First-principles data

formula; method; remark; forward barrier E_a,fwd, referenced to the adsorbed reactant [eV]
the reaction CHCCHCCH* → CHCCHCC* + H* on Ru(0001); rev-vdW-DF2; this method missed its lab check; 0.85